Br$_{2}$FY [P6$_{3}$/mmc], 2D form, 2-layer slab by HSE12s -> electron affinity 3.20 eV
SSb$_{2}$SeTe [C2/m], 2D form, 1 ML by HSE06+D3(BJ) -> electron affinity 4.53 eV
Se$_{4}$TiZr [C2/m], 2D form, 1 ML by mBEEF -> electron affinity 5.58 eV
Bi$_{2}$Mg$_{3}$, (0001) surface slab, film thickness ~14 Å by DFT-HSE06 -> electron affinity 4.64 eV
β-Ge$_{3}$N$_{4}$(0001) surface, thickness t = 7.7 Å by LAK -> electron affinity 4.73 eV
Cs$_{2}$PdSb$_{2}$(010) surface [Cmcm], thickness t = 15.1 Å by DFT-HSE06 (remark: doubtful: the k-points may have missed a band edge, or a crossing of bands) -> electron affinity 1.24 eV
K2NiF4-type Ba$_{2}$O$_{4}$Sn(100) surface, thickness t = 8.3 Å by HSE12 -> electron affinity 1.29 eV
Al$_{2}$Ga$_{2}$PSb$_{3}$(010) surface [Cm], thickness t = 6.3 Å by DFT-HSE06 -> electron affinity 4.71 eV
CdNa$_{2}$S$_{4}$Sn(100) surface [I$\bar{4}$], thickness t = 9.7 Å by sX-LDA -> electron affinity 3.78 eV
PbFCl-type BaFI(100) surface, thickness t = 4.6 Å by DFT-HSE06 -> electron affinity 2.01 eV
GaInSSe(100) surface [Pmn2$_{1}$], thickness t = 3.9 Å by HLE16 -> electron affinity 5.38 eV
AlGa$_{2}$N$_{3}$(110) surface [C222$_{1}$], thickness t = 8.5 Å by DFT-PBEsol -> electron affinity 5.68 eV
Rb2OsO4 [I-42m], (101) surface, 10.2 Å film by sX-LDA -> electron affinity 3.34 eV
NaCoF3 [Pnma], (001) surface, 10.7 Å film by DFT-HSE06 (remark: not the ground state) -> electron affinity 2.07 eV
CsAuC2 [P4/mmm], (110) surface, 13.4 Å film by HSEsol -> electron affinity 2.49 eV
Ba2AuN [R-3m], (11-20) surface, 14.0 Å film by HSE12s+SOC -> electron affinity 1.98 eV
HgS$_{3}$TeZn$_{3}$(11$\bar{2}$0) surface [P3m1], thickness t = 8.0 Å by DFT-HSE06 -> electron affinity 3.78 eV
F$_{2}$O$_{6}$P$_{2}$Zr [P$\bar{3}$m1], 2D form, 1 ML by DFT (LDA) -> electron affinity 3.97 eV
RbK2I3 [P-3m1], (10-10) surface, 13.1 Å film by DFT-r2SCAN -> electron affinity 1.63 eV
Br$_{4}$InK$_{3}$(100) surface [I4/mmm], thickness t = 16.3 Å by DFT-PBEsol -> electron affinity 2.00 eV
Mg$_{2}$Nb$_{2}$O$_{7}$(110) surface [C2/m], thickness t = 5.2 Å by HSEsol -> electron affinity 3.06 eV
O$_{2}$Zn(001) surface [Pa$\bar{3}$], thickness t = 9.8 Å by DFT-r2SCAN -> electron affinity 3.00 eV
BiBr$_{6}$CsLi$_{2}$(11$\bar{2}$0) surface [R$\bar{3}$], thickness t = 3.5 Å by HISS -> electron affinity 5.23 eV
Mo$_{3}$Se$_{4}$Te$_{4}$W [Cm], 2D form, 2-layer slab by DFT (LDA) (remark: doubtful) -> electron affinity 4.86 eV